Simulation summary

formula  case  theory  remark  result
pristine Si(100) in the p(2×2) asymmetric-dimer structure  one impact of a neutral 50 eV Ne atom, normal impact on a slab at 0 K, aimed 0.1 Å away from the topmost Si, with a top Si atom 0.10 Å off the incident axis and another Si, 1.4 Å deep, 1.82 Å off it  r2SCAN molecular dynamics  not checked against measurements; the pseudopotentials make the closest collision's repulsion too low; the slab is thin for this impact; not converged with the k-mesh; one trajectory, not a mean  number of the slab's bonds left broken between the atoms that remain, after relaxing 14; number of new bonds in the slab between the atoms that remain, after relaxing 21
F-bearing amorphous SiO₂, rearranged  one impact of a neutral 50 eV Ar atom, incident at 30° from the normal, on a line that passes 1.22 Å from F at the top and 0.88 Å from O 3.1 Å below the top, slab at 0 K  r2SCAN molecular dynamics  not checked against measurements; one trajectory, not a mean; a learned potential made the glass  N_broken (slab bonds, final) 0.00